Mg4HfZr3Rh4Ga4 [P-43m] was studied in rSCAN, where its refractive index at 193 nm equals 1.283 and its extinction coefficient at 193 nm equals 2.103.